| Crystal | Symmetry | Case | Functional | Remark | Calculated minimum direct band gap [eV] | measured |
|---|---|---|---|---|---|---|
| Sr2Ca2MgCdP4 | Cm, #8 | +1% uniaxial strain along [100] | HSE06 | - | 2.051 | - |
| CaIrO3-type MgSiO3 | - | +2.4% uniaxial strain along [100], other dimensions held | DD-RSH-CAM | - | 8.576 | unstrained MgSiO3 (enstatite, Pbca): band gap = 8.8 eV (300 K, normal-incidence specular reflectance) |
| Sc5InN6 | P4/mmm, #123 | -3% biaxial strain in the (001) plane | HSEsol | - | 1.015 | - |
| ordered Ta0.5Nb0.5As | Imm2, #44 | +2.4% biaxial strain in the (001) plane | B1WC | doubtful: the k-points may have missed a band edge, or a crossing of bands | 0.253 | - |
| Mg2HfZrN4 | P2/m, #10 | -1% biaxial strain in the (001) plane | r2SCAN | - | 1.415 | - |
| SrO2 | I4/mmm, #139 | +1% uniaxial strain along [100] | r2SCANh | - | 4.253 | - |
| Hf2Zr2S7Se | P3m1, #156 | -1% uniaxial strain along [0001] | HSE12 | - | 2.152 | - |
| BaLa2MgS5 | I4/mcm, #140 | -1% uniaxial strain along [110] | HSE06 | - | 2.290 | - |
| Ca2Sb2O7 | P21, #4 | - | HSE06 | - | 2.088 | - |
| K2AgF3 | P-3m1, #164 | - | PBEsol | - | 1.978 | - |
| C10H12P2O4 | P-1 | - | DSH | - | 6.665 | - |
| PbZrO3 | Pbam | - | GW (G0W0 from r2SCAN) | - | 3.728 | - |